Calculations on the reaction O-H* + TiCp(NMe2)3 → O-Ti(C5H5)(NMe2)2* + HNMe2 (first ligand exchange) on α-cristobalite SiO2(101) slab with 4.9 single Si–OH groups per square nanometer of surface (calculated in a cell of 1.63 square nanometers) with HSE06-D3(BJ)//r2SCAN+rVV10 (remark: not checked against measurements; includes a rearrangement after desorption) yield a desorption energy E_des of the gaseous product of -0.38 eV.

With HSE06-D3(BJ)//r2SCAN+rVV10 with a CCSD(T) cluster correction, we obtain for the reaction N-H* + N-B(NH2)2* → (N)2B(NH2)* + NH3 (condensation; following N-H* + BCl3 → N-BCl2* + HCl and then N-BCl2* + NH3 → N-BCl(NH2)* + HCl and then N-BCl(NH2)* + NH3 → N-B(NH2)2* + HCl; the grafted B is bonded to one NH of the surface) on β-Si3N4(0001) functionalized with 6.0 NH2 and 6.0 NH per square nanometer (calculated in a cell of 1.50 square nanometers) (remark: not checked against measurements; includes a rearrangement after desorption) a desorption energy E_des of the gaseous product of -0.10 eV.